When AuAsS₄ (C2/c, No. 15) is calculated with LDA, the calculated direct band gap is 0.735 eV.
We ran HSE06 on HfTiSnS6 (P3m1) and found that its calculated direct band gap is 1.488 eV.